Simulation summary

* C10H4F3NO2S [P2_1/c, #14], external pressure of 2 GPa: r2SCAN+D3(BJ) (remark: doubtful) directional harmonic mean hole mass ⟨1/mh*⟩⁻¹ 4.528 m_e
* C4H4N8 [P21/c], at 2 GPa: PBEsol+D3(BJ) (remark: doubtful) directional harmonic mean hole mass ⟨1/mh*⟩⁻¹ 3.479 m_e
* Te4As3PSe2 [Cm, #8]: r2SCAN+D3(BJ) directional harmonic mean hole mass ⟨1/mh*⟩⁻¹ 0.189 m_e
* LaAsO4 [I41/a], on the lattice of LaSbO4: PBEsol (remark: doubtful) directional harmonic mean hole mass ⟨1/mh*⟩⁻¹ 2.433 m_e